Simulation summary

* TaNbN in P3m1, -1% [0001] uniaxial strain: PBEsol density of electronic states g(E) within roughly 0.2 eV on either side of the Fermi level 0.362 states/eV per atom, mean Fermi speed 6.558 10⁵ m/s, total energy per atom referenced to zero strain 1.559 meV per atom, uniaxial stress (+ tensile, − compressive) -3.166 GPa
* Hf2Nb3 in Fmmm, +0.75% equibiaxial strain in (100): MS2 density of electronic states g(E) within roughly 0.2 eV on either side of the Fermi level 1.560 states/eV per atom
* Bi2O2Te in I4/mmm: PBEsol density of electronic states g(E) within roughly 0.2 eV on either side of the Fermi level 0.044 states/eV per atom
* orthorhombic CoSb2, +1% [010] uniaxial strain: PBEsol density of electronic states g(E) within roughly 0.2 eV on either side of the Fermi level 0.311 states/eV per atom, total energy per atom referenced to zero strain 1.407 meV per atom, uniaxial stress (+ tensile, − compressive) 2.330 GPa